Sr2HgSe3 (Cc) | r2SCAN+rVV10 | magnetic moment 0.00 μB/atom
As5 Ca2 Rb1 (Cmc2_1, no. 36) | r2SCAN+rVV10 | magnetic moment 0.00 μB/atom
Ca6 Ga7 O16 (I-43d, no. 220) | DFT (r2SCAN) | magnetic moment 0.00 μB/atom
Er1 F1 S1 (P4/nmm, no. 129) | r2SCAN+rVV10 (remark: 4f moments left out) | magnetic moment 0.00 μB/atom
Ag1 C2 O2 (P2_1/c, no. 14) | r2SCAN+rVV10 | magnetic moment 0.00 μB/atom
HfCu2Al5 (I4/mmm) | DFT (r2SCAN) | magnetic moment 0.00 μB/atom
As1 Se2 Te1 (P1, no. 1) | vdW-DF3-opt2 | magnetic moment 0.00 μB/atom
antiperovskite Y3AlC | r2SCAN+rVV10 | magnetic moment 0.00 μB/atom
BaGa2SiSe6 (P1) | r2SCAN+rVV10 | magnetic moment 0.00 μB/atom
Ca2 Li1 Sr1 (P4mm, no. 99) | DFT (r2SCAN) | magnetic moment 0.00 μB/atom
Cs16LiCu15Se16 (C2/m) | HSEsol | magnetic moment 0.00 μB/atom
O3 Sb1 Sr1 (P2_1/c, no. 14) | hybrid DFT (HSE06) | magnetic moment 0.00 μB/atom